When an oxygen divacancy (VO–VO) in monoclinic hafnium(IV) oxide is calculated with hybrid DFT (HSE06), the defect magnetic moment μ in the q = +4 state is 0 μ_B, the defect magnetic moment μ in the q = +3 state is 1 μ_B, the defect magnetic moment μ in the q = +2 state is 0 μ_B, the defect magnetic moment μ in the q = +1 state is 1 μ_B, the defect magnetic moment μ in the q = 0 state is 0 μ_B and the defect magnetic moment μ in the q = -1 state is 1 μ_B.
When RhNbGe(100) surface [Pnma] (top layer Nb, then Rh) is calculated with DFT (r2SCAN), the shift of the outer Nb atoms toward the vacuum, relative to the slab midplane is -0.42 Å.
We ran hybrid DFT (HSE06) on vacancy-mediated Li self-diffusion in LiH (lithium hydride) (rock-salt, q = -1) and found that its migration energy for a nearest-neighbour jump of 2.83 Å is 0.53 eV.
When PtNi2(001) surface [C2/m] (top layer half a plane of Ni, then Ni and Pt) is calculated with DFT (r2SCAN), the γ_surf is 2.3 J m-2.
We ran DFT (r2SCAN) on the (10-11) surface of CeNi2Al3 [P6/mmm] (ending in half a plane of Al over Ni) and found that its electron work function is 4.1 eV.
When K substituting for Ba (KBa) in Ba2GeO4 (dibarium germanate) [P21/c] (crystallographic site 4e, x/a = 0.32, y/b = 0.66, z/c = 0.58) is calculated with r2SCAN with HSE06 band edges, the emission linewidth at 300 K for electron capture by the 0 charge state is 0.72 eV.
When kyawthuite (BiSbO4) [C2/c] is calculated with DFT (r2SCAN), the energy above the ground-state hull is 0.0 meV/atom, the E_coh is 4.21 eV/atom, the ρ is 8.31 g/cm3 and the formation enthalpy with spin-orbit coupling is -1.429 eV/atom.
When the (001) surface of Ca3MgSi2O8 [P21/c] (ending in O (out of CaO2) over CaO (out of CaO2), Si, SiO2, Ca, CaO3, O, Mg, Mg, O, CaO3, Ca, SiO2, Si, CaO2, CaO2 and Si) is calculated with DFT (r2SCAN), the shift of the outer O atoms toward the vacuum, relative to the slab midplane is -0.19 Å.